| Compound | Case | Functional | Remark | Result |
|---|---|---|---|---|
| reduced-density amorphous InGaZnO4 (ρ = 4.75 g cm⁻³) | O atom (bonded to 1 In, 1 Ga and 1 Zn; 2.77 Å from the defect) at interstitial H (charge -1; as H on metal; nearest metals In at 1.7 Å, Ga at 2.8 Å, Ga at 3.5 Å and Zn at 3.7 Å) | r2SCAN | not checked against measurements; a learned potential made the glass; usually not the lowest form at this charge; without the cell's charged background, about 0.2 eV higher per unit of positive charge; with the core hole its sign may differ | initial-state O 1s binding-energy shift (relative to its element's mean in the defect-free film) -0.88 eV; initial-state O 1s binding-energy shift (relative to the same atom without the defect) -1.13 eV |
| amorphous oxide of In and Zn in the atomic ratio 1:1 | O atom (of a hydroxyl; neighbours In at 2.15 Å (which has 6 O), In at 2.23 Å (5 O), In at 2.43 Å (5 O); H at 0.976 Å; 0.98 Å from the defect) at interstitial H (charge -1; as a hydroxyl; nearest metals In at 2.6 Å, In at 2.6 Å, Zn at 2.7 Å, In at 2.7 Å and Zn at 2.7 Å) | r2SCAN | not checked against measurements; a learned potential made the glass; the structure isn't a minimum in HSE06; it may ionize in a larger cell; metals trap two of the electrons, and in HSE06 such forms are almost never as stable as charge +1; includes a lasting rearrangement of the glass; without the cell's charged background, about 0.2 eV higher per unit of positive charge; with the core hole its sign may differ | initial-state O 1s binding-energy shift (relative to its element's mean in the defect-free film) 1.04 eV; initial-state O 1s binding-energy shift (relative to the same atom without the defect) 0.72 eV |
| In-Ga-Zn oxide (amorphous, 2:1:1 metal atomic ratio) | O atom (of a hydroxyl; neighbours In at 2.14 Å (which has 5 O), In at 2.35 Å (6 O), In at 2.41 Å (6 O); H at 0.976 Å; 0.98 Å from the defect) at interstitial H (charge -1; as a hydroxyl; nearest metals In at 2.4 Å, In at 2.6 Å, Zn at 2.6 Å, In at 2.6 Å and In at 3.3 Å) | r2SCAN | not checked against measurements; a learned potential made the glass; it may ionize in a larger cell; metals trap two of the electrons, and in HSE06 such forms are almost never as stable as charge +1; without the cell's charged background, about 0.2 eV higher per unit of positive charge; with the core hole its sign may differ | initial-state O 1s binding-energy shift (relative to its element's mean in the defect-free film) 0.40 eV; initial-state O 1s binding-energy shift (relative to the same atom without the defect) 0.38 eV |
| amorphous oxide of In and Ga in the atomic ratio 1:1 | O atom (bonded to 3 In and 1 Ga; 3.43 Å from the defect) at interstitial H (charge +1; as a hydroxyl; nearest metals Ga at 2.4 Å, In at 2.6 Å, Ga at 2.9 Å, In at 3.0 Å and In at 3.2 Å) | r2SCAN | not checked against measurements; a learned potential made the glass; without the cell's charged background, about 0.2 eV higher per unit of positive charge; with the core hole its sign may differ | initial-state O 1s binding-energy shift (relative to its element's mean in the defect-free film) 0.34 eV; initial-state O 1s binding-energy shift (relative to the same atom without the defect) 0.23 eV |
| amorphous In-Zn oxide (In:Zn = 2:1) | O atom (bonded to 3 In and 1 Zn; 3.89 Å from the defect) at interstitial H (charge -1; as H on metal; nearest metals Zn at 1.7 Å, In at 2.0 Å, Zn at 2.7 Å, In at 2.8 Å and In at 3.2 Å) | r2SCAN | not checked against measurements; a learned potential made the glass; usually not the lowest form at this charge; without the cell's charged background, about 0.2 eV higher per unit of positive charge; with the core hole its sign may differ | initial-state O 1s binding-energy shift (relative to its element's mean in the defect-free film) 0.33 eV; initial-state O 1s binding-energy shift (relative to the same atom without the defect) 0.14 eV |
| In-Ga-Zn oxide (amorphous, 4:2:3 metal atomic ratio) | O atom (bonded to 1 In and 3 Zn; 3.19 Å from the defect) at an O vacancy holding two H (charge +2; as one H on metal and a hydroxyl; the missing O was bonded to 2 In and 2 Ga; nearest metals Ga at 1.8 Å, Ga at 2.2 Å, In at 2.4 Å, In at 2.5 Å and Zn at 3.5 Å) | r2SCAN | not checked against measurements; a learned potential made the glass; without the cell's charged background, about 0.2 eV higher per unit of positive charge; with the core hole its sign may differ | initial-state O 1s binding-energy shift (relative to its element's mean in the defect-free film) 0.46 eV; initial-state O 1s binding-energy shift (relative to the same atom without the defect) 0.16 eV |
| amorphous oxide of In and Zn in the atomic ratio 1:2 | O atom (bonded to 2 In and 1 Zn; 3.41 Å from the defect) at interstitial H (charge -1; as H on metal; nearest metals Zn at 1.6 Å, In at 2.3 Å, In at 2.5 Å, Zn at 2.8 Å and In at 3.1 Å) | r2SCAN | not checked against measurements; a learned potential made the glass; the structure isn't a minimum in HSE06; usually not the lowest form at this charge; includes a lasting rearrangement of the glass; without the cell's charged background, about 0.2 eV higher per unit of positive charge; with the core hole its sign may differ | initial-state O 1s binding-energy shift (relative to its element's mean in the defect-free film) -0.31 eV; initial-state O 1s binding-energy shift (relative to the same atom without the defect) 0.14 eV |
| In-Ga-Zn oxide (amorphous, 3:1:2 metal atomic ratio) | O atom (bonded to 3 In and 1 Ga; 3.66 Å from the defect) at an O vacancy holding two H (charge +2; as one H on metal and a hydroxyl; the missing O was bonded to 1 In, 1 Ga and 2 Zn; nearest metals Zn at 1.7 Å, Ga at 2.0 Å, Zn at 2.1 Å, In at 3.0 Å and Ga at 3.4 Å) | r2SCAN | not checked against measurements; a learned potential made the glass; includes a lasting rearrangement of the glass; without the cell's charged background, about 0.2 eV higher per unit of positive charge; with the core hole its sign may differ | initial-state O 1s binding-energy shift (relative to its element's mean in the defect-free film) 0.06 eV; initial-state O 1s binding-energy shift (relative to the same atom without the defect) 0.21 eV |
| amorphous oxide of Ga and Zn in the atomic ratio 5:1 | O atom (bonded to 3 Ga; 3.56 Å from the defect) at an O vacancy (charge +2; the missing O was bonded to 4 Ga; nearest metals Ga at 1.9 Å, Ga at 2.1 Å, Ga at 2.2 Å, Ga at 2.4 Å and Ga at 3.6 Å) | r2SCAN | not checked against measurements; a learned potential made the glass; without the cell's charged background, about 0.2 eV higher per unit of positive charge; with the core hole its sign may differ | initial-state O 1s binding-energy shift (relative to its element's mean in the defect-free film) 0.20 eV; initial-state O 1s binding-energy shift (relative to the same atom without the defect) 0.19 eV |
| In-Ga-Zn oxide (amorphous, 1:3:6 metal atomic ratio) | O atom (bonded to 2 Ga and 1 Zn; 2.73 Å from the defect) at an O vacancy holding one H (charge +1; as H on metal; the missing O was bonded to 2 Ga and 2 Zn; nearest metals Ga at 1.8 Å, Ga at 2.3 Å, Zn at 2.3 Å, Zn at 2.5 Å and Zn at 3.2 Å) | r2SCAN | not checked against measurements; a learned potential made the glass; without the cell's charged background, about 0.2 eV higher per unit of positive charge; with the core hole its sign may differ | initial-state O 1s binding-energy shift (relative to its element's mean in the defect-free film) 0.26 eV; initial-state O 1s binding-energy shift (relative to the same atom without the defect) 0.29 eV |
| In-Ga-Zn oxide (amorphous, 1:3:2 metal atomic ratio) | O atom (bonded to 1 In and 2 Ga; 3.01 Å from the defect) at an O vacancy (charge 0; the missing O was bonded to 1 In, 1 Ga and 2 Zn; nearest metals Ga at 1.5 Å, Zn at 1.5 Å, Zn at 2.3 Å, In at 2.7 Å and Ga at 3.4 Å) | r2SCAN | not checked against measurements; a learned potential made the glass; with the core hole its sign may differ | initial-state O 1s binding-energy shift (relative to its element's mean in the defect-free film) 0.25 eV; initial-state O 1s binding-energy shift (relative to the same atom without the defect) 0.17 eV |
| In-Ga-Zn oxide (amorphous, 10:1:1 metal atomic ratio) | O atom (bonded to 3 In and 1 Zn; 3.69 Å from the defect) at an O vacancy holding one H (charge -1; as H on metal; the missing O was bonded to 3 In and 1 Zn; nearest metals In at 1.7 Å, In at 2.0 Å, In at 2.3 Å, In at 3.5 Å and In at 3.9 Å) | r2SCAN | not checked against measurements; a learned potential made the glass; it may ionize in a larger cell; metals trap two of the electrons, and in HSE06 such forms are almost never as stable as charge +1; without the cell's charged background, about 0.2 eV higher per unit of positive charge; with the core hole its sign may differ | initial-state O 1s binding-energy shift (relative to its element's mean in the defect-free film) 0.28 eV; initial-state O 1s binding-energy shift (relative to the same atom without the defect) 0.10 eV |
| amorphous In-Ga-Zn oxide (In:Ga:Zn = 2:1:2) | O atom (bonded to 1 Ga and 2 Zn; 3.28 Å from the defect) at interstitial H (charge -1; as a hydroxyl; nearest metals Ga at 2.5 Å, Ga at 2.6 Å, Zn at 2.7 Å, Zn at 2.7 Å and Zn at 3.0 Å) | r2SCAN | not checked against measurements; a learned potential made the glass; it may ionize in a larger cell; metals trap two of the electrons, and in HSE06 such forms are almost never as stable as charge +1; includes a lasting rearrangement of the glass; without the cell's charged background, about 0.2 eV higher per unit of positive charge; with the core hole its sign may differ | initial-state O 1s binding-energy shift (relative to its element's mean in the defect-free film) -0.47 eV; initial-state O 1s binding-energy shift (relative to the same atom without the defect) -0.28 eV |
| In-Ga-Zn oxide (amorphous, 3:1:1 metal atomic ratio) | O atom (bonded to 2 In and 1 Ga; 2.52 Å from the defect) at an O vacancy holding one H (charge -1; as H on metal; the missing O was bonded to 2 In and 1 Zn; nearest metals Ga at 1.1 Å, Zn at 1.8 Å, Zn at 2.0 Å, In at 3.3 Å and Zn at 3.4 Å) | r2SCAN | not checked against measurements; a learned potential made the glass; it may ionize in a larger cell; metals trap two of the electrons, and in HSE06 such forms are almost never as stable as charge +1; without the cell's charged background, about 0.2 eV higher per unit of positive charge; with the core hole its sign may differ | initial-state O 1s binding-energy shift (relative to its element's mean in the defect-free film) -0.04 eV; initial-state O 1s binding-energy shift (relative to the same atom without the defect) -0.01 eV |
| amorphous oxide of In and Zn in the atomic ratio 1:3 | O atom (bonded to 2 In and 2 Zn; 2.89 Å from the defect) at an O vacancy (charge 0; the missing O was bonded to 2 In and 2 Zn; nearest metals Zn at 1.6 Å, Zn at 1.8 Å, In at 1.9 Å, In at 2.8 Å and Zn at 2.9 Å) | r2SCAN | not checked against measurements; a learned potential made the glass; with the core hole its sign may differ | initial-state O 1s binding-energy shift (relative to its element's mean in the defect-free film) 0.01 eV; initial-state O 1s binding-energy shift (relative to the same atom without the defect) 0.03 eV |
| amorphous oxide of Ga and Zn in the atomic ratio 1:5 | O atom (bonded to 4 Zn; 3.08 Å from the defect) at interstitial H (charge +1; as a hydroxyl; nearest metals Zn at 2.4 Å, Zn at 2.5 Å, Zn at 2.5 Å, Zn at 2.6 Å and Zn at 2.6 Å) | r2SCAN | not checked against measurements; a learned potential made the glass; without the cell's charged background, about 0.2 eV higher per unit of positive charge; with the core hole its sign may differ | initial-state O 1s binding-energy shift (relative to its element's mean in the defect-free film) 0.15 eV; initial-state O 1s binding-energy shift (relative to the same atom without the defect) 0.09 eV |
| amorphous oxide of In and Ga in the atomic ratio 3:1 | O atom (bonded to 2 In and 1 Ga; 2.96 Å from the defect) at an O vacancy holding one H (charge +1; as H on metal; the missing O was bonded to 2 In and 1 Ga; nearest metals Ga at 1.8 Å, In at 2.6 Å, In at 2.6 Å, Ga at 2.9 Å and In at 3.6 Å) | r2SCAN | not checked against measurements; a learned potential made the glass; without the cell's charged background, about 0.2 eV higher per unit of positive charge; with the core hole its sign may differ | initial-state O 1s binding-energy shift (relative to its element's mean in the defect-free film) 0.11 eV; initial-state O 1s binding-energy shift (relative to the same atom without the defect) 0.08 eV |
| amorphous oxide of In and Ga in the atomic ratio 2:1 | O atom (bonded to 2 In and 1 Ga; 2.74 Å from the defect) at an O vacancy holding one H (charge +1; as H on metal; the missing O was bonded to 1 In and 2 Ga; nearest metals Ga at 2.1 Å, Ga at 2.5 Å, In at 3.1 Å, Ga at 3.2 Å and Ga at 3.6 Å) | r2SCAN | not checked against measurements; a learned potential made the glass; without the cell's charged background, about 0.2 eV higher per unit of positive charge; with the core hole its sign may differ | initial-state O 1s binding-energy shift (relative to its element's mean in the defect-free film) 0.46 eV; initial-state O 1s binding-energy shift (relative to the same atom without the defect) 0.15 eV |
| In-Ga-Zn oxide (amorphous, 1:2:1 metal atomic ratio) | O atom (bonded to 1 In, 1 Ga and 1 Zn; 2.83 Å from the defect) at an O vacancy holding two H (charge 0; as two H on metals; the missing O was bonded to 1 In, 2 Ga and 1 Zn; nearest metals Ga at 1.8 Å, Ga at 2.1 Å, In at 2.1 Å, Zn at 2.6 Å and Zn at 3.6 Å) | r2SCAN | not checked against measurements; a learned potential made the glass; with the core hole its sign may differ | initial-state O 1s binding-energy shift (relative to its element's mean in the defect-free film) 0.07 eV; initial-state O 1s binding-energy shift (relative to the same atom without the defect) 0.12 eV |
| Ti3AlC(001)/a-HfO2/Ti3AlC(001) MIM structure | model's only O atom bonded to four Hf and one Ti in the amorphous HfO2 in a stack | PBEsol on r²SCAN geometries | atoms' shifts narrowly missed their lab check; one small model of the interface; the stack's own moments are left out; the shift's zero is unsure by a few tenths of an eV | initial-state O 1s binding-energy shift (relative to the mean line 3 to 5.5 Å from the metal in the amorphous HfO2) 1.09 eV |
| Ga2O3 in the amorphous phase | O atom (bonded to 3 Ga; 3.68 Å from the defect) at an O vacancy (charge +2; the missing O was bonded to 3 Ga; nearest metals Ga at 2.4 Å, Ga at 2.5 Å, Ga at 2.6 Å, Ga at 3.5 Å and Ga at 3.5 Å) | r2SCAN | not checked against measurements; a learned potential made the glass; includes a lasting rearrangement of the glass; without the cell's charged background, about 0.2 eV higher per unit of positive charge; with the core hole its sign may differ | initial-state O 1s binding-energy shift (relative to its element's mean in the defect-free film) 0.12 eV; initial-state O 1s binding-energy shift (relative to the same atom without the defect) 0.32 eV |
| In-Ga-Zn oxide (amorphous, 5:1:6 metal atomic ratio) | O atom (neighbours Zn at 1.98 Å (which has 4 O), In at 2.10 Å (6 O), In at 2.15 Å (6 O), In at 2.28 Å (6 O)), defect-free, quenched sample 3 | r2SCAN | not checked against measurements; a learned potential made the glass | initial-state O 1s binding-energy shift (relative to its element's mean in the defect-free film) -0.15 eV |